With PBEsol, we obtain for ZnZr2Sc (#119) a volume of 19.8 A^3/atom.
Calculations on In6Zr3HfMg2 (#107) (3 GPa) with r²SCAN yield a lowest Γ-point phonon frequency excluding acoustic modes (imaginary reported as negative) of 53.32 1/cm.
Calculations on Ge3Si2 (R-3m) with PBEsol yield a volume of 21.6 A^3/atom.
Calculations on BaPtCu (P-6m2) with BLYP yield a volume of 26.9 A^3/atom.